Calculated properties

orthorhombic platinum monosilicide (space group Pnma), (010) slab, 5.5 Å thick by GGA-PBE => electron work function 4.8 eV; vs observed: PtSi (Pnma): work function = 5.4 eV (approximate mid-value of reported values)
CoNi (space group P4/mmm), (110) surface, 6.9 Å film by LDA => electron work function 5.2 eV
TiNb2Al9 (space group C2/m), (100) surface, 6.8 Å film by LDA => electron work function 4.5 eV
Mg₃Sn (space group P6₃/mmc), (0001) slab, 10.3 Å thick by GGA-PBEsol => electron work function 3.7 eV